At the DFT-PBE level, CsKNaAlH6 [F-43m] shows an electron effective mass of 0.39 m_e.

According to DFT (r2SCAN), Al5GaP2As3Sb [Cm] has a volume of 23.0 Å³/atom.

According to DFT-PBE, the (110) surface of YScInN3 [I4mm] (7.1 Å film) has an ionization potential of 3.72 eV.

At the r2SCAN+rVV10 level, the (111) surface of Ru [Fm-3m] (19.6 Å film) shows a density of states within about 0.2 eV of the Fermi level of 1.159 states/eV per atom.

According to DFT-PBE, Sr2ZrTiO6 [P4mm] has a formation energy of -3.22 eV/atom.

According to DFT-PBE, the (110) surface of rock-salt BaSe [Fm-3m] (13.9 Å film) has a theoretical smallest direct gap of 1.792 eV. Measurements on bulk BaSe (NaCl structure, Fm-3m) find a smallest direct gap of 3.66 eV (2 K, at X).

According to DFT (LDA), Ge2Sb2Te5 [Cm] (remark: doubtful: it includes the strain energy of another functional's geometry) has a formation energy of -0.03 eV/atom. In experiments on Ge2Sb2Te5 (layered tetradymite-like, P-3m1), the formation enthalpy is -96.16 kJ/mol (298 K, silver-saturated, extrapolated from 455-505 K, EMF of galvanic cells).

At the PET-OMAD-S (machine-learned potential) level, In4GaP2Sb3 [Cm] shows a transverse speed of sound in a polycrystal of 2.050 km/s and an elastic Debye temperature of 221.1 K.

At the DFT-PBE level, D022 VAl3 [I4/mmm] shows a lattice constant a of 3.768 Å and a lattice constant c of 8.312 Å. As measured, it has a = 3.78, c = 8.321 Å (D022).

According to r2SCAN+D3(BJ), I substituting for Se in trigonal Se [P3121] (1 in 27) has a substitution energy of 0.91 eV.

According to revPBE+D3(BJ), the B_Ge defect in Na2GeO3 [Cmc21] (1-in-6 replacement) has a theoretical widest gap near the Fermi level of 2.412 eV and a theoretical gap between filled and empty levels of 0.767 eV.

At the LAK level, RuIr2NiAl4 [R-3m] (remark: doubtful) shows a density of states within about 0.4 eV of the Fermi level of 0.353 states/eV per atom.

At the DFT-PBEsol level, the B_Ge defect (site 1 of 3) in SnGe3Si2N8 [Pm] (1-in-6 replacement) (remark: doubtful) shows a net spin moment of the cell of 0.412 μB and a largest spin moment on one atom of 0.091 μB.

According to DFT-PBE, the Sn_Ga defect in ordered Ga0.5Al0.5N [R3m] (1-in-7 replacement) has a substitution energy of 3.22 eV.

At the HSE06@PBE level, Y3In2Al2GaN8 [Cm] shows a theoretical widest gap near the Fermi level of 2.451 eV and a theoretical gap between filled and empty levels of 2.451 eV.

According to DFT (r2SCAN), Sc2Se3(010) surface [Pnma] (thickness t = 5.7 Å) (remark: doubtful: it includes the strain energy of another functional's geometry) has a surface energy of 0.62 J/m2.

At the DFT-PBEsol level, the (100) surface of tetragonal BaPbO3 [I4/mcm] (6.0 Å film) shows a mean distance to the nearest neighbour of 2.196 Å, a distance between the film's outermost nuclei of 5.121 Å and a shortest distance between two atoms of 2.021 Å.

At the r2SCAN+D3(BJ) level, 3R-Nb2CS2 shows a formation energy of -1.10 eV/atom.

At the DFT-PBEsol level, the P_Te defect in a sheet of WTe2 (1-in-24 replacement) (remark: doubtful) shows a work function of 4.89 eV.

According to PBE+D3(BJ), S substituting for Se (site 2 of 4) in 4H-NbSe2 [P-6m2] (1 in 24) has a lattice constant a of 3.421 Å, a lattice constant c of 24.47 Å, a mean distance from the doped site to its 3 nearest neighbours of 2.467 Å and a change in volume per atom of -0.371 %.

At the PET-MAD-S 1.6 (machine-learned potential) level, MoSeTe [Pm] (remark: doubtful: it includes the strain energy of another functional's geometry) shows a formation energy of -0.42 eV/atom.

According to PET-OMat-S (machine-learned potential), Zr2TiSnN4Cl4 [Fmm2] (remark: doubtful: it includes the strain energy of another functional's geometry) has a formation energy of -1.41 eV/atom.

At the PET-OMat-S (machine-learned potential) level, Al6AsP5 [Cm] shows a volume of 21.3 Å³/atom.

At the RPBE level, a neutral N vacancy (next to 4 Al) in GaAlNP [P3m1] (under -1% of biaxial strain in the (0001) plane (on the ordered crystal's own axes), 32-atom cell, from the pure elements) (remark: doubtful: it includes the strain energy of another functional's geometry) shows a formation energy of 3.96 eV.

According to DFT (LDA), a freestanding sheet of GeTiO3 [R-3] (thickness 1 layer) has an ionization potential of 5.89 eV.

According to DFT (r2SCAN), hR3-CaSi2 (remark: doubtful: it includes the strain energy of another functional's geometry) has a formation energy of -0.42 eV/atom. As measured, CaSi2 (C12, R-3m) has a formation enthalpy of -151 kJ/mol (298 K).

According to DFT-PBE, the neutral V_Mo defect (14-fold site) in NbWMo2 [Cmm2] (supercell size: 36 atoms) has a mean outward shift of the defect site's first shell of neighbours of -0.012 Å and a largest shift of a host atom of 0.042 Å.

At the AM05 level, the Sc_Ti defect in TiVFe2 [P4/mmm] (25% Sc-doped, under +1% (001) epitaxial strain) shows a net spin moment of the cell of 2.017 μB and a largest spin moment on one atom of 0.395 μB.

According to DFT-PBE, the Sb_Ge defect in a sheet of GeCrTe3 (1-in-6 replacement) has a theoretical gap between filled and empty levels of 0.116 eV.

According to HSE06@PBE, a neutral O vacancy (next to 2 Zr) in HfZr3O8 [I-42m] (24-atom cell) has a theoretical widest gap near the Fermi level of 3.442 eV and a theoretical gap between filled and empty levels of 1.867 eV.

According to DFT (r2SCAN), the I_Se defect in MnSe [C2/m] (+2% (11-20) epitaxial strain, dopant fraction 1/18) (remark: doubtful) has a net spin moment of the cell of 0.000 μB and a largest spin moment on one atom of 4.300 μB.

At the AM05 level, Ti substituting for Ta in VTaC2 [R-3m] (1 in 7) (remark: doubtful: it includes the strain energy of another functional's geometry) shows a substitution energy of -0.79 eV.